First-principles data

MoS2Se2W in P-6m2, +1% biaxial strain in the (0001) plane / PBEsol+D3(BJ)-ATM / E(ε) − E(0): 3.044 meV/atom / average in-plane normal stress (+ tensile, − compressive): 2.716 GPa
Hg2Se3TeZn2 in Pm, +1.2% uniaxial strain along [100] / PBEsol / E(ε) − E(0): 0.913 meV/atom / uniaxial stress σ (positive in tension): 0.917 GPa
rocksalt silver(I) chloride in Fm-3m, +2.4% biaxial strain in the (111) plane / PBE+D3(BJ) / E(ε) − E(0): 1.487 meV/atom / average in-plane normal stress (+ tensile, − compressive): 0.472 GPa
cubic STO in Pm-3m, +2% biaxial strain in the (001) plane, other dimensions held / PBE / E(ε) − E(0): 11.15 meV/atom / average in-plane normal stress (+ tensile, − compressive): 7.276 GPa
BaSrTi2O6 in Pm, +1.6% biaxial strain in the (100) plane / PET-OMAD-S (machine-learned potential) / E(ε) − E(0): 3.391 meV/atom / average in-plane normal stress (+ tensile, − compressive): 2.890 GPa
carbon in Fd-3m, +3% biaxial strain in the (110) plane / r²SCAN / E(ε) − E(0): 37.37 meV/atom / average in-plane normal stress (+ tensile, − compressive): 33.55 GPa
Ge3Si2Sn5 in Cm, +1% biaxial strain in the (001) plane, other dimensions held / GFN1-xTB (tight binding) / E(ε) − E(0): 2.601 meV/atom / average in-plane normal stress (+ tensile, − compressive): 1.459 GPa
hcp Cu in P63/mmc, +2% uniaxial strain along [11-20] / MACE-MPA-0 (machine-learned potential) / E(ε) − E(0): 1.651 meV/atom / uniaxial stress σ (positive in tension): 2.087 GPa